amorphous InGaZnO4 (cooled at 3 K/ps), O atom (bonded to 1 In, 2 Ga and 1 Zn; 3.74 Å from the defect) at an O vacancy (charge +2; the missing O was bonded to 3 Ga; nearest metals Ga at 1.6 Å, Ga at 2.1 Å, Ga at 2.7 Å, Ga at 2.7 Å and In at 3.2 Å) / HSE06 on r2SCAN geometries (remark: such values missed their lab check; a learned potential made the glass; includes a lasting rearrangement of the glass) / ¹⁷O quadrupole coupling constant (C_Q): -3.04 MHz
amorphous GaZnO_x (Ga/Zn = 5/1), O atom (bonded to 3 Ga; 2.57 Å from the defect) at an O vacancy holding one H (charge -1; as H on metal; the missing O was bonded to 2 Ga and 1 Zn; nearest metals Ga at 1.4 Å, Ga at 1.8 Å, Zn at 2.8 Å, Ga at 3.2 Å and Ga at 3.3 Å) / r²SCAN (remark: such values missed their lab check; a learned potential made the glass; metals trap two of the electrons) / ¹⁷O quadrupole coupling constant (C_Q): 6.44 MHz / electric-field-gradient (EFG) asymmetry η: 0.07
a-InGaZnO (In:Ga:Zn = 1:1:2), O atom (bonded to 1 Ga and 3 Zn; to 2 Ga and 1 Zn without the defect; 2.22 Å from the defect) at an O vacancy with one H 3.7 Å away (charge -1; as H on metal; the missing O was bonded to 2 Ga and 1 Zn; the metals nearest to the vacant site are Zn at 1.4 Å, In at 1.9 Å, Zn at 2.3 Å, Ga at 3.0 Å and Zn at 3.3 Å) / HSE06 on r2SCAN geometries (remark: such values missed their lab check; a learned potential made the glass; metals trap two of the electrons, and in HSE06 such forms are almost never as stable as charge +1) / ¹⁷O quadrupole coupling constant (C_Q): 3.12 MHz
amorphous In-Ga oxide (In:Ga = 1:5), O atom (bonded to 1 In and 2 Ga; 3.99 Å from the defect) at an O vacancy (charge +2; the missing O was bonded to 3 Ga; nearest metals Ga at 1.8 Å, Ga at 1.9 Å, Ga at 3.3 Å, Ga at 3.5 Å and Ga at 3.6 Å) / HSE06 on r2SCAN geometries (remark: such values missed their lab check; a learned potential made the glass; includes a lasting rearrangement of the glass) / ¹⁷O quadrupole coupling constant (C_Q): 5.64 MHz
amorphous GaZnO_x (Ga/Zn = 2/1), O atom (bonded to 3 Ga; 2.65 Å from the defect) at an O vacancy holding one H (charge +1; as H on metal; the missing O was bonded to 2 Ga and 1 Zn; nearest metals Zn at 1.9 Å, Ga at 2.0 Å, Ga at 2.5 Å, Ga at 3.1 Å and Ga at 3.2 Å) / r²SCAN (remark: such values missed their lab check; a learned potential made the glass) / ¹⁷O quadrupole coupling constant (C_Q): 6.74 MHz / electric-field-gradient (EFG) asymmetry η: 0.30
amorphous In-Ga oxide (In:Ga = 1:2), O atom (bonded to 3 Ga; to 1 In and 2 Ga without the defect; 2.97 Å from the defect) at an O vacancy holding one H (charge +1; as H on metal; the missing O was bonded to 3 Ga; nearest metals Ga at 1.7 Å, Ga at 1.9 Å, Ga at 2.2 Å, In at 3.2 Å and Ga at 3.7 Å) / LAK on r2SCAN geometries (remark: such values missed their lab check; a learned potential made the glass; includes a lasting rearrangement of the glass) / ¹⁷O quadrupole coupling constant (C_Q): 4.27 MHz
a-InGaZnO (In:Ga:Zn = 4:1:1), O atom (bonded to 3 In and 1 Ga; 3.62 Å from the defect) at an O vacancy (charge 0; the missing O was bonded to 3 In and 1 Zn; nearest metals In at 1.9 Å, In at 2.2 Å, Zn at 2.5 Å, In at 2.6 Å and Ga at 3.2 Å) / HSE06 on r2SCAN geometries (remark: such values missed their lab check; a learned potential made the glass) / ¹⁷O quadrupole coupling constant (C_Q): 2.90 MHz
amorphous In-Ga-Zn oxide (In:Ga:Zn = 2:3:1), O atom (bonded to 3 Ga; 2.73 Å from the defect) at an O vacancy (charge 0; the missing O was bonded to 2 Ga and 1 Zn; nearest metals Ga at 1.6 Å, Ga at 1.7 Å, Zn at 2.7 Å, Ga at 3.4 Å and Zn at 3.5 Å) / LAK on r2SCAN geometries (remark: such values missed their lab check; a learned potential made the glass) / ¹⁷O quadrupole coupling constant (C_Q): 5.01 MHz
a-InGaZnO (In:Ga:Zn = 1:4:1), O atom (bonded to 3 Ga at 1.82 to 2.03 Å), quenched structure 3, no defects / HSE06 on r2SCAN geometries (remark: such values missed their lab check; a learned potential made the glass) / ¹⁷O quadrupole coupling constant (C_Q): 3.82 MHz
amorphous InGaO_x (In/Ga = 3/1), O atom (bonded to 3 In; 3.63 Å from the defect) at an O vacancy (charge +2; the missing O was bonded to 3 In and 1 Ga; nearest metals In at 2.0 Å, In at 2.0 Å, Ga at 2.2 Å, In at 2.6 Å and Ga at 3.7 Å) / LAK on r2SCAN geometries (remark: such values missed their lab check; a learned potential made the glass; the sign means little, as η is near 1) / ¹⁷O quadrupole coupling constant (C_Q): -2.89 MHz
amorphous InZnO_x (In/Zn = 2/1), O atom (bonded to 2 In and 1 Zn; to 3 In and 1 Zn without the defect; 1.89 Å from the defect) at an O vacancy (charge +2; the missing O was bonded to 2 In and 1 Zn; nearest metals In at 2.1 Å, Zn at 2.4 Å, In at 3.0 Å, Zn at 3.0 Å and In at 3.2 Å) / r²SCAN (remark: such values missed their lab check; a learned potential made the glass; includes a lasting rearrangement of the glass) / ¹⁷O quadrupole coupling constant (C_Q): 3.40 MHz / electric-field-gradient (EFG) asymmetry η: 0.16
amorphous GaZnO_x (Ga/Zn = 1/5), O atom (bonded to 1 Ga and 2 Zn; 3.06 Å from the defect) at an O vacancy with one H 2.4 Å away (charge -1; as H on metal; the missing O was bonded to 4 Zn; the metals nearest to the vacant site are Zn at 1.6 Å, Zn at 1.6 Å, Zn at 1.8 Å, Zn at 2.3 Å and Zn at 3.2 Å) / r²SCAN (remark: such values missed their lab check; a learned potential made the glass; the structure isn't a minimum in HSE06; it may ionize in a larger cell; metals trap two of the electrons, and in HSE06 such forms are almost never as stable as charge +1) / ¹⁷O quadrupole coupling constant (C_Q): 4.73 MHz / electric-field-gradient (EFG) asymmetry η: 0.22
amorphous InZnO_x (In/Zn = 5/1), O atom (bonded to 3 In; 2.71 Å from the defect) at an O vacancy with one H 2.1 Å away (charge -1; as H on metal; the missing O was bonded to 3 In; the metals nearest to the vacant site are In at 1.7 Å, In at 1.8 Å, In at 2.2 Å, In at 3.6 Å and In at 3.9 Å) / HSE06 on r2SCAN geometries (remark: such values missed their lab check; a learned potential made the glass; the structure isn't a minimum in HSE06; metals trap two of the electrons, and in HSE06 such forms are almost never as stable as charge +1) / ¹⁷O quadrupole coupling constant (C_Q): -4.12 MHz
amorphous In-Zn oxide (In:Zn = 1:5), O atom (bonded to 4 Zn; 3.05 Å from the defect) at interstitial H (charge -1; as a hydroxyl; nearest metals Zn at 2.5 Å, Zn at 2.6 Å, Zn at 2.6 Å, Zn at 2.7 Å and In at 2.7 Å) / HSE06 on r2SCAN geometries (remark: such values missed their lab check; a learned potential made the glass; it may ionize in a larger cell; metals trap two of the electrons, and in HSE06 such forms are almost never as stable as charge +1; includes a lasting rearrangement of the glass) / ¹⁷O quadrupole coupling constant (C_Q): 1.39 MHz
a-InGaZnO (In:Ga:Zn = 3:1:1), O atom (bonded to 4 In; 3.76 Å from the defect) at interstitial H (charge +1; as a hydroxyl; nearest metals Ga at 2.4 Å, In at 2.6 Å, Ga at 2.6 Å, In at 2.9 Å and In at 2.9 Å) / HSE06 on r2SCAN geometries (remark: such values missed their lab check; a learned potential made the glass) / ¹⁷O quadrupole coupling constant (C_Q): 1.41 MHz
a-InGaZnO (In:Ga:Zn = 1:3:6), O atom (bonded to 4 Zn; 3.01 Å from the defect) at an O vacancy with one H 2.3 Å away (charge -1; as H on metal; the missing O was bonded to 1 Ga and 3 Zn; the metals nearest to the vacant site are Ga at 1.5 Å, Zn at 1.7 Å, Zn at 1.7 Å, Zn at 2.6 Å and In at 3.4 Å) / LAK on r2SCAN geometries (remark: such values missed their lab check; a learned potential made the glass; metals trap two of the electrons, and in HSE06 such forms are almost never as stable as charge +1) / ¹⁷O quadrupole coupling constant (C_Q): -1.41 MHz